Simulation summary

Ordered C-for-Al substitution (1 per 8 Al sites) in AlN (P6₃mc, hexagonal) (wurtzite structure, neutral Al7CN8 cell of symmetry Cm, in shear on (10-10) along [-12-10], other stresses relaxed) was studied in r2SCAN meta-GGA (remark: the cell distorts with no load, and only one orientation of that was followed), where its shear stress based on instantaneous area at a shear strain γ of 19% equals 14.2 GPa, its shear stress based on instantaneous area at a shear strain γ of 21% equals 13.8 GPa and its shear stress based on instantaneous area at a shear strain γ of 24.5% equals 3.95 GPa.
Within r2SCAN meta-GGA, NiSi₂ (Fm3̄m, cubic) (fluorite-type structure, in shear on (111) along [11-2], other stresses relaxed) is found to have a shear stress based on instantaneous area at a shear strain γ of 1.4% of 0.56 GPa, a shear stress based on instantaneous area at a shear strain γ of 3.5% of 1.35 GPa, a shear stress based on instantaneous area at a shear strain γ of 7% of 2.72 GPa, a shear stress based on instantaneous area at a shear strain γ of 10.5% of 4.34 GPa, a shear stress based on instantaneous area at a shear strain γ of 14% of 6.42 GPa and a shear stress based on instantaneous area at a shear strain γ of 17.5% of 9.34 GPa.